According to r²SCAN, a (10-2)-oriented CaZrGeO5 surface (space group P-1) (terminated by O over O and O, from the bulk band edges) has an ionization potential (IP) of 8.10 eV.